compound & system & functional & remark & result \\
\hline
a-Si:H (10% H, H₁₂Si₁₀₈ cell) & reaction Si-Si + H2S → Si-SH + H-Si of one molecule with one Si-Si bond, at one 2.35 Å bond picked for a low transition state, with the attacked Si bonded to 4 Si, and the leaving Si to 4 Si at angles of 99°, 104° and 119° to the bond & r2SCAN+rVV10 & this method missed its lab check on reaction energies; a learned potential made the glass; other bonds change too; some cells of the glass have a lower form & reaction free energy ΔG (T = 25 °C, p = 1 bar for each gas) 0.26 eV; reaction free energy ΔG (T = 400 °C, p = 1 bar for each gas) 0.86 eV; reaction free energy ΔG (T = 900 °C, p = 1 bar for each gas) 1.60 eV \\
BSG (Si₃₀B₈O₇₂, B:Si = 4:15) & reaction B-O + H2 → B-H + H-O of one molecule with one B-O bond, at one 1.38 Å bond picked for a low product, with the attacked B bonded to 3 O, and the leaving O to 2 B at an angle of 130° to the bond & r2SCAN+rVV10 & this method missed its lab check on reaction energies; the glass is a bond-switching model & reaction free energy ΔG (T = 25 °C, p = 1 bar for each gas) 0.92 eV; reaction free energy ΔG (T = 400 °C, p = 1 bar for each gas) 1.37 eV; reaction free energy ΔG (T = 900 °C, p = 1 bar for each gas) 1.97 eV \\
amorphous hydrogenated silicon carbide (a-SiC:H) containing 42 at.% hydrogen (Si₄₀C₄₄H₆₀ model) & reaction Si-CH3 + CH3OH → Si-OCH3 + CH4 of one molecule with one Si-CH3 bond, at one 1.85 Å bond picked for a low transition state, with the attacked Si bonded to 4 C, and the leaving C to 3 H and 1 Si at angles of 105°, 111° and 116° to the bond & r2SCAN+rVV10 & this method missed its lab check on reaction energies; the glass is a bond-switching model & ΔrG at 25 °C and gas partial pressures of 1 bar each, with the by-product released as a gas -1.17 eV; ΔrG at 400 °C and gas partial pressures of 1 bar each, with the by-product released as a gas -1.01 eV; ΔrG at 900 °C and gas partial pressures of 1 bar each, with the by-product released as a gas -0.80 eV \\
vitreous GeSe₂ & reaction Se-Se + CH3OH → Se-OCH3 + H-Se of one molecule with one Se-Se bond, at one 2.38 Å bond picked for a low transition state, with the attacked Se bonded to 1 Ge and 1 Se, and the leaving Se to 1 Ge and 1 Se at an angle of 96° to the bond & r2SCAN+rVV10 & this method missed its lab check on reaction energies; a learned potential made the glass; counted from a lower form of the glass & reaction free energy ΔG (T = 25 °C, p = 1 bar for each gas) 1.37 eV; reaction free energy ΔG (T = 400 °C, p = 1 bar for each gas) 2.01 eV; reaction free energy ΔG (T = 900 °C, p = 1 bar for each gas) 2.81 eV \\